First-principles data

We ran binary-encounter-Bethe (BEB) theory on G0W0 levels//ωB97X-D3(BJ) on gaseous CI4 (name: tetraiodomethane) (remark: not checked against measurements) and found that its total electron-impact ionization cross section at 70 eV is 23.8 Å², its total electron-impact ionization cross section at 100 eV is 21.6 Å², its total electron-impact ionization cross section at 200 eV is 15.6 Å², its total electron-impact ionization cross section at 500 eV is 8.51 Å² and its total electron-impact ionization cross section at 1000 eV is 5.00 Å². We ran binary-encounter-Bethe (BEB) theory on G0W0 levels//ωB97X-D3(BJ) on gaseous WCl5(SMe) (name: pentachloro(methanethiolato)tungsten) (remark: not checked against measurements) and found that its total electron-impact ionization cross section at 70 eV is 29.6 Å², its total electron-impact ionization cross section at 100 eV is 28.1 Å², its total electron-impact ionization cross section at 200 eV is 21.6 Å², its total electron-impact ionization cross section at 500 eV is 12.3 Å² and its total electron-impact ionization cross section at 1000 eV is 7.38 Å². We ran binary-encounter-Bethe (BEB) theory on G0W0 levels//ωB97X-D3(BJ) on gaseous HfCl(NH2)3 (name: triamidochlorohafnium) (remark: not checked against measurements) and found that its total electron-impact ionization cross section at 70 eV is 16.9 Å², its total electron-impact ionization cross section at 100 eV is 16.3 Å², its total electron-impact ionization cross section at 200 eV is 12.9 Å², its total electron-impact ionization cross section at 500 eV is 7.56 Å² and its total electron-impact ionization cross section at 1000 eV is 4.58 Å². When gaseous AlMe2(dmp) (name: (3-dimethylaminopropyl)dimethylaluminium) is calculated with binary-encounter-Bethe (BEB) theory on G0W0 levels//ωB97X-D3(BJ) (remark: not checked against measurements), the total electron-impact ionization cross section at 70 eV is 27.1 Å², the total electron-impact ionization cross section at 100 eV is 26.0 Å², the total electron-impact ionization cross section at 200 eV is 20.2 Å², the total electron-impact ionization cross section at 500 eV is 11.6 Å² and the total electron-impact ionization cross section at 1000 eV is 7.01 Å². We ran binary-encounter-Bethe (BEB) theory on G0W0 levels//ωB97X-D3(BJ) on gaseous CuEt (name: ethylcopper) (remark: not checked against measurements) and found that its total electron-impact ionization cross section at 70 eV is 10.4 Å², its total electron-impact ionization cross section at 100 eV is 10.5 Å², its total electron-impact ionization cross section at 200 eV is 9.06 Å², its total electron-impact ionization cross section at 500 eV is 5.92 Å² and its total electron-impact ionization cross section at 1000 eV is 3.80 Å².